{"compound": "Zn2Co5Fe", "space_group": "I4/mmm", "system": "(100)-oriented surface, 9.8 Å slab", "method": "DFT (PBEsol)", "mean NN distance [Å]": 2.368, "slab thickness d between the centres of the outermost atoms [Å]": 8.225, "min. internuclear distance [Å]": 2.293}
{"compound": "AuFe2Zr3", "space_group": "P4/mmm", "system": "(101)-oriented surface, 8.9 Å slab", "method": "DFT (PBEsol)", "mean NN distance [Å]": 2.605, "slab thickness d between the centres of the outermost atoms [Å]": 7.256, "min. internuclear distance [Å]": 2.424}